First-principles data

| Crystal | Symmetry | System | Method | Remark | Result |
|---|---|---|---|---|---|
| rhombohedral InGaZnO4 (IGZO) | R3m, #160 | Mg dopant on a Zn site (Mg_Zn), 1 in 4 | DFT (LDA) | doubtful: it includes the strain energy of another functional's geometry | substitution energy -2.6 eV |
| orthorhombic ordered GaSe0.5S0.5 | Pmn2_1, #31 | (100) face, 7.5 Å film | DFT (LDA) | doubtful: it includes the strain energy of another functional's geometry | surface energy 0.7 J/m² |